r2SCAN with HSE06 band edges run on baddeleyite (zirconia), Ni interstitial (Ni_i) (remark: a lower state may be missing) finished: zero-phonon energy for hole capture at a centre of charge +1 = 2.80 eV, lattice relaxation energy for hole capture by the +1 charge state = 1.10 eV, mean energy of the phonons coupled to hole capture by a centre of charge +1 = 63 meV, Huang–Rhys factor (lower bound) for hole capture in the +1 charge state = 17.6, crossing-point barrier for nonradiative multiphonon hole capture by the center in charge state +1 = 0.66 eV, full width at half maximum of the emission band at 300 K for hole capture at charge +1 = 0.68 eV
r2SCAN+rVV10 on rescaled rev-vdW-DF2 geometries run on H diffusion into the Si-terminated PtSi(011) surface, axes b < a < c, 1.3 H atoms/nm², from its most stable site up to 2.37 Å deep to that 2.37 to 4.73 Å deep (remark: not checked against measurements; a host atom moved far off its site; a lower route may have been missed) finished: overall barrier height excluding zero-point energy = 0.91 eV
rev-vdW-DF2 run on the reaction SiF2N(CH3)2* → N(CH3)2* + SiF2* on Si-terminated CoSi2(111) (remark: this method missed its lab check) finished: energy barrier for the surface reaction from the adsorbed initial state = 0.93 eV
DFT (r2SCAN) run on Ti2AlC (space group P63/mmc), interstitial H, another low site, H next to 3 Al and 2 Ti, 1.76 Å from the nearest ideal Al site finished: ħω_min of the three H normal modes (frozen host) = 79 meV, ħω_2 of H in the frozen host (ω1 ≤ ω2 ≤ ω3) = 105 meV, highest vibrational mode energy ħω of H (host atoms fixed) = 105 meV
LAK + Landauer transport run on (21-31) boundary between twin-related grains of WC-type TaN (remark: the same calculation in r2SCAN missed its lab check on pure metals' clean boundaries; sensitive to the cell, as the crystal has few channels) finished: RA product = 60.5 fΩ m², mean electron reflection probability = 62.9 %, ballistic Landauer conductance per unit area = 0.01040 ×10¹⁵ S/m²
DD-PBE0 on HSE06 geometries run on 4H-silicon carbide, Mg–vacancy complex (MgSi–VC), 4H polytype, charge -1, spin 1/2, on the hexagonal site of C and the quasi-cubic site of Si, about Cs symmetry, nucleus: Si with 3 C at 1.87 to 1.91 Å, 3.2 Å from the atom with the most spin, mean of 2 alike (remark: the isotropic part lacks core polarization) finished: Fermi-contact hyperfine coupling a for silicon-29 = -63.1 MHz, axial component b of the ²⁹Si hyperfine tensor (A∥ = a + 2b) = -9.43 MHz
r2SCAN on HSE06 geometries run on α-quartz SiO2 (space group P3221), Ag on Si's site, charge 0, spin 1/2, about C2 symmetry (remark: HSE06, which gave the structure, may spread the hole too far) finished: integrated spin density summed over all Ag sites = 0.20 electrons, integrated spin density summed over all O sites = 0.80 electrons, integrated spin density summed over all Si sites = 0.01 electrons
r2SCAN+rVV10 on rescaled r2SCAN geometries run on Pt (platinum) (space group Fm-3m, no. 225), H interstitial migration (remark: the same calculation in r2SCAN missed its lab check on activation energies; run without spin, though r2SCAN would give the crystal moments) finished: activation barrier for 3D migration neglecting zero-point vibrational energy = 0.11 eV, energy barrier to diffusion in 3D with zero-point vibrational energy from r2SCAN = 0.09 eV
r2SCAN + Boltzmann transport with electron-phonon scattering run on cubic tantalum carbide (remark: this method missed its lab check on Hall coefficients for a constant mean free path; the phonons aren't converged) finished: ordinary RH (295 K, B → 0) = -1.07 ×10⁻¹⁰ m³/C, μ_Hall (T = 295 K, e-ph scattering only) = 5.1 cm2/V·s
DFT (PBEsol) run on polar orthorhombic (Pca21) Hf0.5Zr0.5O2 with S on 3.12% of the anion sites, stress-free, one quasi-random Hf16Zr16O62S2 cell, lowest unconstrained path found for polarization reversal in 32 formula units (remark: not checked against measurements) finished: transition-state energy for polarization switching, relative to the initial polar state = 33.5 meV per formula unit
transition-state theory on optB88-vdW//r2SCAN+rVV10 run on bare copper(111), HfCl4 adsorbed on a full inhibitor layer of hexanethiol (bound by HexSH → C6H13S* + ½ H2; 6.1 per nm²), 1.48 nm² cell, gas at 10 Pa (remark: not checked against measurements; with estimated vibrations) finished: log10(θ) at adsorption-desorption equilibrium for the intact molecule, 250 °C, reactions ignored = -9.7
TASK on r2SCAN geometries run on bulk SiGe (F-43m) in which 3.12% of the silicon sites are occupied by aluminum (impurity density 7.3×10²⁰ cm⁻³), ordered alloy, periodic array of neutral dopants, at the undoped r2SCAN lattice, no spin-orbit coupling (remark: the same calculation in HSE06 missed its lab check) finished: calculated change in Eg with doping (host-like valence edge to host-like conduction edge) = -0.049 eV